Simulation summary

When CB electrons in trigonal Ba₃In₂WO₉ in P3̄m1, no. 164 is calculated with HSE06+SOC, the absolute Seebeck coefficient S(T = 900 K) at doping level N = 1e+18 cm⁻³ is -810 μV K⁻¹, the absolute Seebeck coefficient S(T = 900 K) at doping level N = 1e+19 cm⁻³ is -612 μV K⁻¹, the absolute Seebeck coefficient S(T = 900 K) at doping level N = 1e+20 cm⁻³ is -413 μV K⁻¹ and the absolute Seebeck coefficient S(T = 900 K) at doping level N = 1e+21 cm⁻³ is -210 μV K⁻¹. We ran DFT (r2SCAN) on cubic FeCo₃ in Fm3̄m, no. 225 and found that its mean α_L (1000 K) is 9.7 ppm/K and its mean α_L (1300 K) is 9.8 ppm/K. When monoclinic GaTe is calculated with r²SCAN+rVV10, the per-axis rms displacement of Ga atoms from equilibrium at 0 K is 0.047 angstrom and the per-axis rms displacement of Te atoms from equilibrium at 0 K is 0.041 angstrom. We ran r²SCAN+SOC on CB electrons in tetragonal ordered Mg₀.₅Cd₀.₅SnP₂ in I4̄, no. 82 and found that its absolute Seebeck coefficient S(T = 600 K) at doping level N = 1e+18 cm⁻³ is -333 μV K⁻¹, its absolute Seebeck coefficient S(T = 600 K) at doping level N = 1e+19 cm⁻³ is -160 μV K⁻¹ and its absolute Seebeck coefficient S(T = 600 K) at doping level N = 1e+20 cm⁻³ is -107 μV K⁻¹. When p-type transport in monoclinic LaSe₂ in P2₁/c, no. 14 is calculated with HSE06+SOC, the absolute Seebeck coefficient S(T = 600 K) at doping level N = 1e+18 cm⁻³ is 616 μV K⁻¹, the absolute Seebeck coefficient S(T = 600 K) at doping level N = 1e+19 cm⁻³ is 426 μV K⁻¹, the absolute Seebeck coefficient S(T = 600 K) at doping level N = 1e+20 cm⁻³ is 228 μV K⁻¹ and the absolute Seebeck coefficient S(T = 600 K) at doping level N = 1e+21 cm⁻³ is 47 μV K⁻¹. When MgCrN2 in P63/mmc is calculated with DFT (r2SCAN), the Mg phonon band center is 368 1/cm, the Cr phonon band center is 355 1/cm and the N phonon band center is 585 1/cm. We ran r²SCAN and r²SCAN+rVV10 on YInTeS in R3m and found that its ε(0) is 21.7. When electrons in BaSr2Bi2 in P-3m1 is calculated with HSE06+SOC, the peak thermoelectric power factor per relaxation time at 300 K is 9.6 ×10¹⁰ W/(m K² s), the peak thermoelectric power factor per relaxation time at 600 K is 30 ×10¹⁰ W/(m K² s) and the peak thermoelectric power factor per relaxation time at 900 K is 47 ×10¹⁰ W/(m K² s).